clean Ru(0001), reaction HfCp(NMe2)3 → C11H22HfN3* + H* (by C-H scission; HfCp(NMe2)3 = (cyclopentadienyl)tris(dimethylamido)hafnium) at a full inhibitor layer of hexafluoroacetylacetone (enol) (bound by Hhfac → C5HO2F6* + ½ H2; 2.5 per nm²), 1.57 nm² cell
functional: rev-vdW-DF2//r2SCAN+rVV10
remark: not checked against measurements; a product has no bond to the surface, and might desorb; the inhibitors move aside, over an unknown barrier
adsorbed-product state energy with respect to the isolated reactants: -1.06 eV

glassy InGaZnO4, reaction Ga-O + H2 → Ga-H + H-O of one molecule with one Ga-O bond, at one 2.13 Å bond picked for a low transition state, with the attacked Ga bonded to 5 O, and the leaving O to 2 Zn, 1 In and 1 Ga at angles of 93°, 121° and 129° to the bond
functional: r2SCAN+rVV10
remark: a learned potential made the glass
calculated gamma-point energy gap of the simulation cell before exposure to the molecule: 1.49 eV
calculated Γ-point electronic gap of the cell in the initial state (molecule in place, not yet reacted): 1.59 eV

dehydrated amorphous SiO2 with strained, exposed Si sites and 1.4 free OH/nm², C atom (bonded to 3 H and C) of intact adsorbed BuOH, coverage 0.69 per nm²
functional: r2SCAN ΔSCF on r2SCAN+rVV10 geometries
remark: not checked against measurements; one small patch, and a learned potential made the glass; the surface is metastable, as it has a lower form
core-level C 1s binding-energy shift (relative to C bonded to 3 H and C in gaseous BuOH): 0.12 eV
initial-state part of the C 1s shift (relative to C bonded to 3 H and C in gaseous BuOH): 0.92 eV
final-state (screening) part of the C 1s shift (relative to C bonded to 3 H and C in gaseous BuOH): -0.80 eV

O atom adsorbed on the amorphous Al2O3 surface at 7.2 OH/nm², coverage 0.90 per nm²
functional: ωB97M-V//r2SCAN+rVV10
remark: not checked against measurements; one small patch, and a learned potential made the glass; the surface is metastable, as it has a lower form; at best metastable, as a reacted form is lower in r2SCAN+rVV10; a bond of the surface opens
E_ads (negative for stable adsorption): -1.75 eV
adsorption energy relative to ½ O2: 0.93 eV

Si [No. 227], slip by 1/6[11-2] on the (111) plane, in the glide set, under 3% tensile strain along the plane's normal, counting the work against that constant stress
functional: HSE06 on r2SCAN geometries
remark: not checked against measurements
unstable stacking fault energy γ_usf with relaxation only normal to the slip plane: 1846 mJ/m²
generalized stacking fault energy (GSFE) at the end of the slip path, relaxed only normal to the fault plane: 31.2 mJ/m²

WCl5 + SiH(CH3)3 → WHCl4 + SiCl(CH3)3 TS (ligand exchange, gas phase), doublet path
functional: ωB97X-D3(BJ)
bond-forming Si···Cl distance: 2.44 Å
Mayer bond order of the developing silicon–chlorine bond: 0.53

SiMe3(NHSiMe3) adsorbed on a free sheet of graphene, coverage 0.77 per nm², intact
functional: r2SCAN+rVV10
smallest interatomic distance between non-bonded adsorbate H and surface C atoms: 2.73 Å

hydroxylated m-HfO2(-111) with terminal and bridging OH coverages of 2.3 and 2.3 nm⁻², O atom (bonded to C and Al, and to Hf of the surface) of intact adsorbed AlMe2(OiPr), coverage 0.76 per nm²
functional: r2SCAN ΔSCF on r2SCAN+rVV10 geometries
remark: not checked against measurements
ΔEB(O 1s) relative to gas-phase Al(CH3)2(OiPr) (O bonded to C and Al): -0.45 eV
initial-state part of the O 1s shift (relative to O bonded to C and Al in gaseous AlMe2(OiPr)): 1.01 eV
final-state (screening) part of the O 1s shift (relative to O bonded to C and Al in gaseous AlMe2(OiPr)): -1.46 eV

HCl on GaN(0001) where there are three Cl to every four outermost Ga atoms, coverage 0.95 per nm², intact
functional: r2SCAN+rVV10
remark: the slab has an unscreened polarization field
closest H···Cl hydrogen-bonding contact from adsorbate Cl-H to the acceptor Cl: 2.55 Å
largest-magnitude change in Cl-H bond length on adsorption (signed): 0.008 Å

RuAl(110) (clean surface), surface Ru atom (bonded to H, 6 Al and 4 Ru, and to C of the adsorbate; 0.1 Å above the adsorbate-free surface's top heavy atom) beside reacted HCOOH (split into CHO2 (on Al and Ru) and H (on Ru)), coverage 1.00 per nm²
functional: r2SCAN ΔSCF on r2SCAN+rVV10 geometries
remark: its lab check passed, but had no case like this; its calibration, in a metal, may not carry over; other products may be lower
binding energy Eb of the ruthenium 3d5/2 level with respect to the Fermi energy after calibration to one experimental line: 279.18 eV

Mg_Al + V_N complex at the (10-10)-plane 180° domain wall in wurtzite AlN, the zigzag inversion boundary IDB*, charge +2, defect at (0.333, 0.667, 0) and (0.333, 0.667, -0.5) of the non-polar parent's cell, one defect per 93 Å² of wall, wall moving held flat
functional: PBEsol on r2SCAN+rVV10 geometries
remark: not checked against measurements
clean-wall barrier for an equal wall area: 2.868 eV

the gas-phase dissociation MnS2⁻ → MnS + S⁻
functional: ωB97M-V//ωB97X-D3(BJ)
remark: not checked against measurements; spin-contaminated
0 K dissociation energy: 3.88 eV